Compound & Symmetry & Case & Method & Result \\
\hline
SnGeSi3 & R3m & - & MACE-MPA-0 (machine-learned potential) & Hill shear modulus 31.12 GPa; VRH Young's modulus 81.68 GPa; C11 117.2 GPa; C12 49.39 GPa; C13 46.90 GPa; C33 133.4 GPa \\
AuPtFe$_6$ & P4/mmm & - & MACE-MPA-0 (machine-learned potential) & Hill shear modulus 53.59 GPa; VRH Young's modulus 144.6 GPa; C11 194.5 GPa; C12 140.8 GPa; C13 144.1 GPa; C33 189.0 GPa \\
Ni$_2$CoFe$_2$ & I4mm & - & MACE-MPA-0 (machine-learned potential) & Hill shear modulus 63.91 GPa; VRH Young's modulus 170.0 GPa; C11 288.6 GPa; C12 53.19 GPa; C13 151.4 GPa; C33 213.2 GPa \\
ordered W$_{0.5}$Mo$_{0.5}$Te$_2$ & P$\bar{6}$m2 & - & PET-MAD-S 1.6+D3(BJ) (machine-learned potential) & Hill shear modulus 20.95 GPa; VRH Young's modulus 52.45 GPa; C11 119.2 GPa; C12 25.80 GPa; C13 9.50 GPa; C33 39.15 GPa \\
TaBGe$_2$ & P3m1 & - & PET-OMat-S (machine-learned potential) & Hill shear modulus 35.14 GPa; VRH Young's modulus 93.72 GPa; C11 145.9 GPa; C12 97.21 GPa; C13 36.46 GPa; C33 212.0 GPa \\
CrZrHfN$_3$ & Imm2 & - & SevenNet-l3i5 (machine-learned potential) & Hill shear modulus 96.49 GPa; VRH Young's modulus 252.3 GPa; Voigt-Reuss-Hill Poisson ratio ν$_{VRH}$ 0.307; longitudinal acoustic velocity (polycrystalline average) 6.173 km/s; S-wave velocity of the polycrystalline material 3.255 km/s; Debye temperature (elastic) 486.4 K \\
Nb$_3$TaC$_3$ & R3m & - & MACE-MPA-0 (machine-learned potential) & Hill shear modulus 73.88 GPa; VRH Young's modulus 203.8 GPa; C11 483.9 GPa; C12 195.5 GPa; C13 189.9 GPa; C33 417.7 GPa \\
HgMg$_3$SeTe$_3$ & R3m & - & PET-OMat-S (machine-learned potential) & Hill shear modulus 12.70 GPa; VRH Young's modulus 34.08 GPa; C11 57.90 GPa; C12 28.93 GPa; C13 22.46 GPa; C33 59.49 GPa \\
ordered Ta$_{0.5}$Nb$_{0.5}$N & Imm2 & - & PET-MAD-S 1.6 (machine-learned potential) & Hill shear modulus 226.2 GPa; VRH Young's modulus 539.6 GPa; Voigt-Reuss-Hill Poisson ratio ν$_{VRH}$ 0.193; longitudinal acoustic velocity (polycrystalline average) 7.173 km/s; S-wave velocity of the polycrystalline material 4.426 km/s; Debye temperature (elastic) 656.6 K \\
YZr2Ni3Al3 & Ima2 & - & PET-OMat-S (machine-learned potential) & Hill shear modulus 51.73 GPa; VRH Young's modulus 134.8 GPa; highest Γ-point phonon frequency of the simulation cell 328.9 cm^-1; energy difference ΔE with respect to the Amm2 ordered configuration -13.85 meV/atom \\
Re2MoO9 & P4/mmm & - & MACE-MPA-0 (machine-learned potential) & Hill shear modulus 111.3 GPa; VRH Young's modulus 283.1 GPa; C11 550.5 GPa; C12 39.38 GPa; C13 34.47 GPa; C33 546.3 GPa \\
Hf2ZrSi3O12 & P1 & - & SevenNet-l3i5+D3(BJ) (machine-learned potential) & Hill shear modulus 14.59 GPa; VRH Young's modulus 38.81 GPa; Voigt-Reuss-Hill Poisson ratio ν$_{VRH}$ 0.330; longitudinal acoustic velocity (polycrystalline average) 3.784 km/s; S-wave velocity of the polycrystalline material 1.907 km/s; Debye temperature (elastic) 249.3 K \\
HfNb2N3 & P2/m & - & PET-OMat-S (machine-learned potential) & Hill shear modulus 96.42 GPa; VRH Young's modulus 258.2 GPa; Voigt-Reuss-Hill Poisson ratio ν$_{VRH}$ 0.339; longitudinal acoustic velocity (polycrystalline average) 6.295 km/s; S-wave velocity of the polycrystalline material 3.109 km/s; Debye temperature (elastic) 463.4 K \\
PtRu$_5$ & P$\bar{6}$m2 & - & PET-OMAD-S (machine-learned potential) & Hill shear modulus 156.2 GPa; VRH Young's modulus 401.0 GPa; C11 546.5 GPa; C12 186.7 GPa; C13 187.5 GPa; C33 560.1 GPa \\
FeVSi2 & P21 & - & MACE-MPA-0 (machine-learned potential) & Hill shear modulus 79.13 GPa; VRH Young's modulus 203.7 GPa \\
VTaLi$_2$O$_6$ & R$\bar{3}$ & - & PBE & Hill shear modulus 97.41 GPa; VRH Young's modulus 240.0 GPa; C11 270.8 GPa; C12 51.10 GPa; C13 106.8 GPa \\
TiNbCo6 & P4/mmm & - & SevenNet-0 (machine-learned potential) & Hill shear modulus 56.97 GPa; VRH Young's modulus 155.4 GPa; C11 233.5 GPa; C12 174.1 GPa; C13 168.2 GPa; C33 224.0 GPa \\
NaCaLaCl6 & P312 & - & PET-MAD-S 1.6 (machine-learned potential) & Hill shear modulus 11.64 GPa; VRH Young's modulus 30.49 GPa; C11 40.45 GPa; C12 20.53 GPa; C13 21.42 GPa; C33 33.21 GPa \\
Sn$_2$ZnMgO$_6$ & R3 & - & SevenNet-l3i5 (machine-learned potential) & Hill shear modulus 56.51 GPa; VRH Young's modulus 149.6 GPa; C11 264.7 GPa; C12 122.9 GPa; C13 79.15 GPa; C33 202.5 GPa \\
TaTiSi$_2$ & Pmm2 & - & PET-MAD-S 1.6 (machine-learned potential) & Hill shear modulus 75.27 GPa; VRH Young's modulus 192.6 GPa \\
BiFeNb & F$\bar{4}$3m & in the NbFeSb lattice & PBEsol & Hill shear modulus 75.85 GPa; VRH Young's modulus 203.6 GPa; C11 376.5 GPa; C12 133.3 GPa; C44 54.77 GPa \\
NbTaLi$_2$O$_6$ & R$\bar{3}$ & - & MACE-MPA-0+D3(BJ) (machine-learned potential) & Hill shear modulus 96.51 GPa; VRH Young's modulus 237.5 GPa; C11 275.2 GPa; C12 61.59 GPa; C13 98.94 GPa; C33 253.2 GPa \\
Cd3ZnF8 & Cmmm & - & SevenNet-l3i5 (machine-learned potential) & Hill shear modulus 23.81 GPa; VRH Young's modulus 65.08 GPa; Voigt-Reuss-Hill Poisson ratio ν$_{VRH}$ 0.367; longitudinal acoustic velocity (polycrystalline average) 4.709 km/s; S-wave velocity of the polycrystalline material 2.159 km/s; Debye temperature (elastic) 293.5 K \\
Zn$_3$Cd$_3$STe$_5$ & Cm & - & Stillinger-Weber (force field) & Hill shear modulus 22.45 GPa; VRH Young's modulus 58.91 GPa \\